formula, symmetry, functional, result
tetragonal Zn3Sn3P4, "I-4m2, tetragonal", r2SCAN+rVV10, mass per unit volume 4.82 g cm⁻³; decomposition energy ΔE_d (compound minus competing phases) 66 meV/atom; E_coh 3.12 eV atom⁻¹; Fermi-level density of states 0.14 per eV per atom
tetragonal HgTl2Te, "P4/mmm, tetragonal", r2SCAN+rVV10, mass per unit volume 10.15 g cm⁻³; E_coh 2.18 eV atom⁻¹; Fermi-level density of states 0.215 per eV per atom